DFT results

At the r²SCAN, for the best-conducting or the mean polarisation level, TiP (titanium monophosphide) in Fm-3m, cubic (wavelength: 633, thickness: 10) (remark: above a zero of ε1 at 1.27 eV that is too damped to count) shows a ħω_p of the lowest plasmon (most conductive polarisation or polarisation average) of 19.79 eV.
According to r²SCAN, Ba3Gd2O7 in C2/m, monoclinic has a max. atomic moment of 6.82 μB, a magnetic polarization J of 0.00 T and an energy advantage of parallel spin alignment over the best alternative arrangement of -1 meV per magnetic atom.